Calculated properties

DFT-HSE06 predicts that YScO2(O2) (Cm) has a calculated band gap of 5.5 eV.
r²SCAN+U predicts that TiV2O7 (Pa-3) has a volume of 16 Å³ per atom.
Boltzmann equation in r²SCAN gives indium molybdenum oxide (In6MoO12) (R3) a share of the lattice thermal conductivity that is tunnelling between modes in r2SCAN at 300 K of 18 %, a ratio of the best direction's lattice thermal conductivity to the worst's at 300 K by the Boltzmann equation in r2SCAN of 1.06, a lattice thermal conductivity in its worst direction at 300 K by the Boltzmann equation in r2SCAN of 3.23 W/(m K), a mean width of the phonons, as a share of their frequency, in r2SCAN at 300 K of 3.9 % and a mean lattice thermal conductivity at 300 K by the Boltzmann equation in r2SCAN of 3.30 W/(m K).
r²SCAN+rVV10 gives a (010) slab of Se5S (P2/c) a surface energy of 0.2 J/m².
DFT-r2SCAN predicts that HfBi (Pnma) has a density of 12.42 g/cm³, an energy above competing phases of 65 meV/atom, a cohesive energy of 4.51 eV/atom and a states at Fermi level of 0.76 per eV per atom.
r²SCAN, from the optical spectrum gives scandium titanium tantalum nitride (Sc7Ti2TaN10) (C2/m) a plasma energy of the free electrons of 4.83 eV.
r²SCAN, with independent particles gives Sc2HfC2O (P-3m1) a film's extinction coefficient k at 248 nm of 1.61 and a film's refractive index n at 248 nm of 2.51.
DFT-r2SCAN gives intermetallic MnHg2In4Sn2 (P2/m) a shear modulus of 13 GPa and a Young's modulus of 35 GPa.
DFT-r2SCAN predicts that RaPo (P63/mmc) has an energy of formation of -1.7 eV per atom.
Boltzmann equation in r²SCAN predicts that manganese molybdenum oxide (Mn2Mo3O8) (P63mc) (temperature: 300) (remark: without scattering by spins) has a mean lattice thermal conductivity at 300 K by the Boltzmann equation in r2SCAN of 10.15 W/(m K), a lattice thermal conductivity in its worst direction at 300 K by the Boltzmann equation in r2SCAN of 6.29 W/(m K) and a ratio of the best direction's lattice thermal conductivity to the worst's at 300 K by the Boltzmann equation in r2SCAN of 1.92.
PBEsol, from the optical spectrum gives intermetallic Na2Au2Zn (I4/mmm) (wavelength: 633, thickness: 10) a plasma energy of the free electrons of 6.66 eV.
r²SCAN+rVV10 gives potassium thallium indium selenide (KTlIn2Se4) (I422) a bulk modulus of 29 GPa.
HSE06, on the structure from r²SCAN, of the electrons alone, at long wavelengths gives gadolinium yttrium oxide (Gd3Y13O24) (P1) a birefringence of 0.001 and a refractive index of 1.894.
DFT-r2SCAN gives a (11-20) slab of zirconium niobium oxide (ZrNb3O6) (P6322) a work function of 3.6 eV.
DFT-r2SCAN predicts that potassium molybdenum oxide (KMoO3) (Pm-3m) (remark: the magnetic order is undecided) has a largest atomic moment of 0.08 μB, a magnetisation of 0.03 T, a size of the spin polarisation at Fermi level of 4 % and a lead of parallel spins over the best other order of 0.0 meV per magnetic atom.
r²SCAN+U predicts that La7Mo7O30 (R-3) has a bulk modulus of 115 GPa.
DFT-HSE06 predicts that copper cadmium phosphide (Cu2CdP8) (P-1) has a calculated least direct gap of 1.34 eV.
DFT-HSE06 predicts that rubidium zinc lead antimonide (Rb4Zn7Pb6Sb10) (R3c) has a calculated band gap of 0.3 eV.
ensemble Monte Carlo (on r²SCAN's valleys corrected by HSE06) gives Ag3In4AsS6 (R3) (bands: hse06, direction: fastest, kelvin: 300, field: 100, length: 50) a maximum drift velocity of electrons of 2.05 10⁷ cm/s, a field at which electrons reach 90% of their maximum velocity of 23 kV/cm, a mean velocity of electrons over their first 50 nm at 100 kV/cm of 3.40 10⁷ cm/s and an electron mobility along the field by Monte Carlo of 1100 cm²/(V s).
DFT-HSE06 gives ZnSiAs2 (P-42c) a calculated band gap of 0.9 eV. In experiments on ZnSiAs2 (chalcopyrite, I-42d), the band gap is 1.7 eV (300 K, direct).
DFT-r2SCAN predicts that Ni3InGa2 (P6/mmm) has an energy of formation of -0.3 eV per atom.
r²SCAN, intrinsic part, bands filled at 300 K predicts that CdBi3 (Pm-3m) has a spin Hall conductivity in r2SCAN of 399 ħ/e S/cm and a spin Hall conductivity in r2SCAN with the spin along its own flow of 0 ħ/e S/cm.
a photodiode's simulation (drift-diffusion, with HSE06's gap and AMSET on r²SCAN's bands) predicts that orange HgI2 (P42/nmc) has a photodiode bandwidth of 1.92 GHz, a bandwidth-efficiency product of 1.92 GHz, a saturation current density of 88.5 A/cm² and a quantum efficiency at 355 nm of 100 %.
DD-r²SCANH with spin-orbit coupling predicts that hafnium zirconium oxide (HfZr3O8) (P1) has an excess of the least direct gap over the band gap by DD-r2SCANH of 0.21 eV.